[optB88-vdW//rev-vdW-DF2] surface reaction TiBr2(ads) + H(ads) → TiBr(ads) + HBr(ads) on Si-terminated C49 TiSi2(021) (a < c < b setting) (remark: the same calculation in rev-vdW-DF2 missed its lab check): activation energy E_a (reference: reactants adsorbed separately) = 1.52 eV
[optB88-vdW//rev-vdW-DF2] Langmuir–Hinshelwood step cyclo[C(CHCH3)CHCHCHCHCH](a) + O(a) → cyclo[C(CHCH2)CHCHCHCHCH](a) + OH(a) over Mo(321) (remark: the same calculation in rev-vdW-DF2 missed its lab check): activation energy E_a (reference: reactants adsorbed separately) = 1.30 eV
[r2SCAN+rVV10//rev-vdW-DF2] reaction Ru(C2H5)Cp(CO)2* + O* → Ru(C2H4)Cp(CO)2* + OH* on Ru(10-15) (remark: the same calculation in rev-vdW-DF2 missed its lab check): activation energy E_a (reference: reactants adsorbed separately) = 2.15 eV
[RPBE//rev-vdW-DF2] surface reaction CHC(ads) + O(ads) → C2(ads) + OH(ads) on Rh(211): activation energy E_a (reference: reactants adsorbed separately) = 2.18 eV
[r2SCAN+rVV10//rev-vdW-DF2] the reaction Ir(CO)3* + AlH3Cl* → IrH(CO)3* + AlH2Cl* on Ir(111) (remark: the same calculation in rev-vdW-DF2 missed its lab check; a bond is so stretched that an adsorbate may be little more than its pieces; an earlier saddle may be higher): activation energy E_a (reference: reactants adsorbed separately) = 0.43 eV
[r2SCAN+rVV10//rev-vdW-DF2] reaction SiN(CH3)2* + H* → HN(CH3)2* + Si* on Si-terminated MnP-type RhSi(011) (axes b < a < c) (remark: the same calculation in rev-vdW-DF2 missed its lab check; only an estimate, as no saddle converged): activation energy E_a (reference: reactants adsorbed separately) = 0.81 eV
[rev-vdW-DF2] the reaction WCl* + H* → W* + HCl* on W(110) (remark: this method missed its lab check; only an estimate, as no saddle converged; the top lies below the separated reactants or products): activation energy E_a (reference: reactants adsorbed separately) = 2.29 eV
[RPBE//rev-vdW-DF2] surface step TiNBr3* + H* → TiNBr2* + HBr* on the N/Ti-terminated (100) face of TiN (remark: freeing the products takes more than this barrier; only an estimate, as no saddle converged; a reactant or product has no intact minimum): activation energy E_a (reference: reactants adsorbed separately) = 1.28 eV
[rev-vdW-DF2] reaction Al(N(CH3)2)* + H* → Al* + HN(CH3)2* on Al-terminated Al3Ti(110) (remark: this method missed its lab check; the saddle is only one stage's, and another may be higher; a lower minimum lies just before the saddle; DFT didn't follow the whole path): activation energy E_a (reference: reactants adsorbed separately) = 1.26 eV
[RPBE//rev-vdW-DF2] reaction MoF6* + Si* → MoF5* + SiF* on Si-terminated tetragonal MoSi2(112) (remark: the surface itself rearranges; a lower path, on which other bonds change too, may exist; only an estimate, as no saddle converged): activation energy E_a (reference: reactants adsorbed separately) = 3.19 eV
[r2SCAN+rVV10//rev-vdW-DF2] the reaction SiI* + H* → HI* + Si* on Si-terminated NiSi2(111) (remark: the same calculation in rev-vdW-DF2 missed its lab check): activation energy E_a (reference: reactants adsorbed separately) = 1.22 eV
[optB88-vdW//rev-vdW-DF2] the reaction RhF5* + AlH3F* → RhHF5* + AlH2F* on Al/Rh-terminated RhAl(110) (remark: the same calculation in rev-vdW-DF2 missed its lab check; only an estimate, as no saddle converged; further bonds break past the saddle; the top lies below the separated reactants or products): activation energy E_a (reference: reactants adsorbed separately) = 1.49 eV
[RPBE//rev-vdW-DF2] MoF* + H* → Mo* + HF* on the silicon-terminated (110) surface of Mo3Si (remark: the saddle is only one stage's, and another may be higher; DFT didn't follow the whole path): activation energy E_a (reference: reactants adsorbed separately) = 1.47 eV
[RPBE//rev-vdW-DF2] the reaction AlH3F* + RuF4* → RuHF4* + AlH2F* on Al-terminated RuAl(100) (remark: the barrier may be too low, as DFT didn't follow the whole path): activation energy E_a (reference: reactants adsorbed separately) = 1.89 eV
[r2SCAN+rVV10//rev-vdW-DF2] surface reaction CH2CH(ads) + O(ads) → C2H2(ads) + OH(ads) on Co(0001) (remark: the same calculation in rev-vdW-DF2 missed its lab check): activation energy E_a (reference: reactants adsorbed separately) = 0.80 eV
[RPBE//rev-vdW-DF2] the reaction CH3CH(CH3)NCHCNC(CH2)CH2* + O* → CH3CH(CH2)NCHCNC(CH2)CH2* + OH* on Ni(111): activation energy E_a (reference: reactants adsorbed separately) = 1.78 eV
[rev-vdW-DF2] Al(CH3)3* + TiCl4* -> Al(CH3)3Cl* + TiCl3* on γ-TiAl(110) with Al termination (remark: this method missed its lab check; only an estimate, as no saddle converged; further bonds break past the saddle): activation energy E_a (reference: reactants adsorbed separately) = 1.31 eV